compound	space group	case	theory	DOS within ~0.2 eV of EF [states/eV per atom]	spin polarization P close to the Fermi level [%]	maximum atom-resolved spin moment [μ_B]
Cr3Al4	I4/mmm	-0.8% biaxial strain in the (001) plane	SCAN+rVV10	0.330	-21.62	2.199